{"formula": "Cu6ZnIn", "sg": "Pmm2", "xc": "r²SCAN", "compression modulus [GPa]": 137}
{"formula": "Fe2Pd3Pt3", "sg": "Pmmm", "xc": "r²SCAN", "formation energy per atom [eV/atom]": -0.23}